Calculated properties

AgCuF6 [No. 149] (+1.2% shear, axes [11-20] and [1-100]) was studied in GGA-PBEsol, where its net spin moment equals 0.00 Bohr magnetons per atom. Within rMGGAC, Rb2AcYTe4 [No. 10] is found to have a direction-averaged hole mass m_h (harmonic mean) of 0.512 m0. KAlTe2 [No. 140] was studied in r²SCAN, where its lowest optical-branch frequency at the BZ center (negative for an imaginary mode) equals 59.33 cm-1, its lattice thermal conductivity at 300 K, averaged over x, y and z equals 1.916 W/m·K, its in-plane (⊥ c) lattice thermal conductivity at 300 K equals 0.840 W/m·K, its c-axis lattice thermal conductivity at 300 K equals 4.069 W/m·K and its κ_l,avg (300 K, no isotope scattering) equals 1.939 W/m·K. Within GGA-PBEsol, In3GaPSb3 [No. 160] (at p = 1.5 GPa) (remark: without LO-TO splitting) is found to have a maximum zone-center phonon frequency (no LO-TO splitting) of 306 cm-1.